Calculated properties

Task: estimate the HSE result for a missing Ga atom near the Al$_{2}$O$_{3}$/Ga-terminated GaAs(001) interface (GaAs side of interface 1 (upper cation-terminated (001) face, against Al$_{2}$O$_{3}$), 0.1 Å deep, coordinated by 2 As + 3 O) (remark: one site in one model; shallow levels aren't counted; includes a wider rearrangement of the stack; the defect moves or rebonds away from this site).
Answer: stable charge with the Fermi level at the VBM of GaAs 1 e and stable charge with the Fermi level at the CBM of GaAs -3 e